DFT results

| formula | functional | remark | result |
|---|---|---|---|
| one W atom on free-standing pristine monolayer 1H-NbS2 | rev-vdW-DF2 | the same calculation in r2SCAN+rVV10 missed its lab check | binding energy (at its deepest site, against the free atom, positive if bound) 7.39 eV; energy relative to the free atom (at the transition state for passing through) -5.04 eV; energy relative to bulk W (at its deepest site) 1.35 eV; energy relative to bulk W (at the transition state for passing through) 3.70 eV |
| one Au atom on free-standing pristine monolayer 1H-MoS₂, at 4% biaxial tension | HSE06+rVV10 on r2SCAN+rVV10 geometries | the same calculation in r2SCAN+rVV10 missed its lab check | binding energy (at its deepest site, against the free atom, positive if bound) 0.83 eV; energy relative to the free atom (at the transition state for passing through) 1.48 eV |
| Sb adatom on free-standing O-doped 1H-WS₂ monolayer (one upper-face S replaced by O) | RPBE on r2SCAN+rVV10 geometries | the same calculation in r2SCAN+rVV10 missed its lab check | binding energy (at its deepest site, against the free atom, positive if bound) -0.13 eV; energy relative to the free atom (at the transition state for passing through) 7.89 eV; energy relative to an adatom on the pristine sheet (at its deepest site) 0.04 eV; energy relative to an adatom on the pristine sheet (at the transition state for passing through) 7.80 eV |
| one Na atom on free-standing pristine graphene | HSE06+rVV10 on r2SCAN+rVV10 geometries | the same calculation in r2SCAN+rVV10 missed its lab check; may not be converged | binding energy (at its deepest site, against the free atom, positive if bound) 0.80 eV; energy relative to the free atom (at the transition state for passing through) 13.08 eV |